{"compound": "Ag2CuIn4", "space_group": "C2/m", "system": "(001) surface, 10.5 Å film", "method": "HSE03", "WF [eV]": 3.96}
{"compound": "WSnS4", "space_group": "C2/m, monoclinic", "system": "sheet, 2 layers", "method": "r2SCAN+rVV10", "density of states within about 0.2 eV of the Fermi energy [states/eV per atom]": 0.267}
{"compound": "rhombohedral strontium uranate(11-20)", "system": "7.8 Å film", "method": "PBEsol+U", "ionisation energy [eV]": 4.79}
{"compound": "Sc3In2AlN6", "space_group": "P-3m1, trigonal", "method": "r2SCAN", "unit-cell edge length a [Å]": 3.192, "cell parameter along the c axis [Å]": 15.42}